Calculated properties

1. orthorhombic CsEr$_{2}$Cu$_{3}$Se$_{5}$ (cesium erbium copper selenide) (Cmcm, No. 63): r2SCAN m$_{e}$* 0.57 m_0
2. orthorhombic CaTl$_{2}$Cl$_{3}$F (Immm, No. 71): r²SCAN+rVV10 m$_{e}$* 0.52 m_0
3. monoclinic C$_{11}$H$_{18}$BNO$_{5}$ (P2$_{1}$, No. 4): r²SCAN+rVV10 m$_{e}$* 2.80 m_0
4. triclinic TlMnC$_{2}$O$_{6}$ (P$\bar{1}$, No. 2): r²SCAN+U m$_{e}$* 14.00 m_0
5. Y2ScCrS6 (P21/c): r2SCAN m$_{e}$* 2.00 m_0
6. rhombohedral Li$_{7}$N$_{2}$Cl (R$\bar{3}$m, No. 166): r2SCAN m$_{e}$* 0.46 m_0
7. monoclinic SrPbBr$_{4}$ (strontium lead bromide) (C2/m, No. 12): r²SCAN+rVV10 m$_{e}$* 0.64 m_0
8. triclinic C$_{10}$H$_{18}$O$_{4}$ (P$\bar{1}$, No. 2): r²SCAN+rVV10 m$_{e}$* 2.40 m_0
9. triclinic Au$_{2}$Se$_{6}$As$_{2}$F$_{12}$ (P$\bar{1}$, No. 2): r²SCAN+rVV10 m$_{e}$* 2.00 m_0
10. monoclinic Bi$_{4}$FeS$_{7}$ (bismuth iron sulfide) (C2/m, No. 12): r2SCAN m$_{e}$* 0.26 m_0
11. triclinic Sr$_{3}$V$_{2}$O$_{6}$ (strontium vanadium oxide) (P$\bar{1}$, No. 2): r²SCAN+U m$_{e}$* 10.00 m_0
12. trigonal InBiTeO$_{6}$ (P$\bar{3}$1c, No. 163): r2SCAN m$_{e}$* 0.52 m_0
13. Cd4GeS6 (Cc): r2SCAN m$_{e}$* 0.23 m_0
14. cubic K$_{6}$O$_{5}$PCl (F$\bar{4}$3m, No. 216): r2SCAN m$_{e}$* 0.54 m_0
15. monoclinic La$_{2}$CuS$_{4}$ (lanthanum copper sulfide) (P2$_{1}$/c, No. 14): r2SCAN m$_{e}$* 3.00 m_0
16. monoclinic C$_{13}$H$_{18}$O$_{3}$ (P2$_{1}$, No. 4): r²SCAN+rVV10 m$_{e}$* 9.10 m_0
17. monoclinic C$_{8}$H$_{22}$Br$_{2}$Si$_{3}$ (C2/c, No. 15): r²SCAN+rVV10 m$_{e}$* 1.50 m_0
18. monoclinic BaGeO$_{4}$H$_{2}$ (Cc, No. 9): r2SCAN m$_{e}$* 0.45 m_0
19. BaPb2Cl6 (P-31m): r²SCAN+rVV10 m$_{e}$* 0.76 m_0
20. triclinic NiFe$_{2}$V$_{3}$P$_{6}$O$_{24}$ (P1, No. 1): r²SCAN+U m$_{e}$* 33.00 m_0
21. rhombohedral AuGaO$_{2}$ (gold gallium oxide) (R$\bar{3}$m, No. 166): r2SCAN m$_{e}$* 0.41 m_0
22. NaGaS2 (I-42d): r2SCAN m$_{e}$* 0.32 m_0
23. Sr2NbN3 (C2/c): r2SCAN m$_{e}$* 2.10 m_0
24. YAg3S3 (R-3): r2SCAN m$_{e}$* 0.39 m_0